## the aqueous cleavage of the Ge-Ge bond of GeF3-GeH3 (a cluster model of germanium) by water, 3 further explicit waters, in pure water, associative path
ωB97M-V/C-PCM//B3LYP-D4 results
remark: this method missed its lab check; in ωB97M-V/SMD it lies below a neighboring minimum, so is no barrier from that side
Gibbs energy at 25 °C of the second transition state, where the germanium–oxygen bond forms, referenced to infinitely separated reactants: 16.8 kJ/mol

## monoclinic gallia, complex formed by magnesium on the gallium site and a missing oxygen atom (Mg_{Ga}–v_{O}), defect charge -1, 3-fold O site (O–Ga 1.84–1.94 Å) and 6-fold Ga site (Ga–O 1.94–2.07 Å)
DFT (r2SCAN) results
remark: such values missed their lab check
O 1s ΔBE (initial state, defective minus perfect crystal, 2-atom average at 3.7 Å from the defect center): -0.51 eV
O 1s ΔBE (initial state, defective minus perfect crystal, 2-atom average at 3.8 Å from the defect center): -0.51 eV